1. Co₆Pd₂FeNi [Amm2, no. 38]: r2SCAN calculated electronic band gap 0.00 eV
2. ScTi₃ [Cmcm, no. 63], (001) surface, 9.3 Å film: LDA calculated electronic band gap 0.00 eV